| Formula | Symmetry | Method | Reflectance at a wavelength of 450 nm [%] | Reflectance at a wavelength of 550 nm [%] | Reflectance at a wavelength of 633 nm [%] | Reflectance at a wavelength of 650 nm [%] |
|---|---|---|---|---|---|---|
| PSc₂Sn | R3̄m | r²SCAN | 46 | 45 | 50 | 52 |
| P₃Pd₆Y₂ | P6̄2m | r²SCAN | 54 | 52 | 54 | 54 |